r2SCAN+rVV10 predicts that FeCo(110)/KZnF3(110) has a minimum interfacial distance of 2.10 angstrom and an interface dipole potential of 0.0477 eV.

r2SCAN+rVV10 gives Al(110)/SnF4(001), fit 2 a minimum interfacial distance of 1.69 angstrom and an interface dipole potential of -2.63 eV.